Simulation summary

r2SCAN predicts that aluminum and titanium co-doped monoclinic ZrO2 (P21/c) on 12.5% and 6.25% of cation sites respectively, with 3.12% of O sites vacant for charge compensation (stress-free, Zr26Al4Ti2O62 SQS supercell, one configuration) (remark: not checked against measurements) has an energy relative to the polar orthorhombic Pca2_1 phase of -54.0 meV per formula unit. rev-vdW-DF2//r2SCAN+rVV10 predicts that the reaction Zn* + F* + C2H6(g) → Zn(C2H5)* + HF(g) at a top Zn atom (originally bonded to 5 F) on ZnF2(110) (1.65 nm² cell) (remark: not checked against measurements; a state may be metastable) has an energy of reaction for ligand uptake of 1.99 eV. ωB97X-D3(BJ) predicts that gaseous CCl2I (name: dichloroiodomethyl radical) has an E_ZPE of 0.178 eV. rev-vdW-DF2 gives Ru(0001) with adsorbed BHOC(CF3)(CHC(CF3)(O)) (remark: some starts fell apart, so it may be short-lived) a d_max(O-C) within the adsorbate of 1.43 Å, a longest C-C bond length in the adsorbate of 1.53 Å and a d_max(C-F) within the adsorbate of 1.37 Å.